Simulation summary

GeBi2Sb2Te7 (P3m1, no. 156) (-1% biaxial strain in the (0001) plane) was studied in rev-vdW-DF2 (remark: doubtful: the gap is so narrow that the bands may be inverted), where its mean electron mass equals 0.11 m_e.
CuAu-ordered GaAlAs2 (P-4m2) (+3% uniaxial strain along [100], other dimensions held) was studied in PBE+D3(BJ), where its mean electron mass equals 0.15 m_e.
Ga2Zn2O5 (P63/mmc, no. 194) was studied in DFT (PBEsol), where its mean electron mass equals 0.19 m_e.
Within DFT (PBEsol), Zr2BiNaO6 (Pmm2, no. 25) is found to have a mean electron mass of 0.50 m_e.
Zn5MgO6 (R3, no. 146) (-1% biaxial strain in the (0001) plane) was studied in DFT (PBE), where its mean electron mass equals 0.19 m_e.
PbHfSr2O6 (Fm-3m, no. 225) was studied in mBJ, where its mean electron mass equals 0.43 m_e.
BiPb2ScO6 (Fm-3m, no. 225) (on the lattice of ScPb2TaO6) was studied in DFT-LDA, where its mean electron mass equals 0.35 m_e.
ordered Sn0.5Si0.5C (P3m1, no. 156) was studied in GLLB-SC, where its mean electron mass equals 0.34 m_e.
Within r2SCAN meta-GGA, YGaBN3 (P3m1, no. 156) is found to have a mean electron mass of 0.24 m_e.
HfSi2O6 (C222, no. 21) (+3.6% shear strain between [100] and [001]) was studied in DFT (PBE), where its mean electron mass equals 0.59 m_e.
Within r2SCAN meta-GGA, VIn2PO8 (Amm2, no. 38) (+2.4% biaxial strain in the (001) plane) is found to have a mean electron mass of 0.61 m_e.
PbHfBa2O6 (P4/mmm, no. 123) (+2.4% uniaxial strain along [001]) was studied in r2SCAN meta-GGA, where its mean electron mass equals 0.19 m_e.
h-BN (P63/mmc) (-2.4% biaxial strain in the (0001) plane) was studied in non-SCC DFTB+LJ (tight binding), where its mean electron mass equals 0.53 m_e.
K2TaNbO6 (P4/mmm) (+2.4% shear strain between [100] and [001]) was studied in DFT (PBEsol) (remark: doubtful), where its mean electron mass equals 0.39 m_e.
Within DFT (PBEsol), GaAl2In3P3As3 (Cm, no. 8) (-1% uniaxial strain along [001]) is found to have a mean electron mass of 0.07 m_e.
Ge3N4 (I-43d) was studied in DFT (PBE), where its mean electron mass equals 0.22 m_e.